DFT results

r2SCAN+U shifted to the HSE06 gap predicts that W₆LiCCl₁₈ in P1 has a computed excess of the optical onset over the energy gap of 0.04 eV, a direct absorption onset at α = 10 μm⁻¹ of 1.82 eV, an optical absorption coefficient for vertical transitions at a wavelength of 589 nm of 8.4 per μm and an ideal PCE at 0.5 μm absorber thickness (direct transitions only) of 27.9 %.
r2SCAN+rVV10 shifted to the HSE06 gap gives UTl₅Se₅ in C2/m a computed excess of the optical onset over the energy gap of 0.09 eV, a direct absorption onset at α = 10 μm⁻¹ of 1.82 eV, an optical absorption coefficient for vertical transitions at a wavelength of 589 nm of 15 per μm and an ideal PCE at 0.5 μm absorber thickness (direct transitions only) of 28.2 %.
r2SCAN+rVV10 shifted to the HSE06 gap predicts that NbOCl₂ in C2/m has a computed excess of the optical onset over the energy gap of 0.36 eV, a direct absorption onset at α = 10 μm⁻¹ of 3.41 eV, an optical absorption coefficient for vertical transitions at a wavelength of 589 nm of 0.91 per μm and an ideal PCE at 0.5 μm absorber thickness (direct transitions only) of 9.0 %.
r2SCAN+rVV10 shifted to the HSE06 gap predicts that PuInK₂Br₆ in P2₁/c has a computed excess of the optical onset over the energy gap of 0.25 eV, a direct absorption onset at α = 10 μm⁻¹ of 4.86 eV, an optical absorption coefficient for vertical transitions at a wavelength of 589 nm of 0.00 per μm and an ideal PCE at 0.5 μm absorber thickness (direct transitions only) of 5.2 %.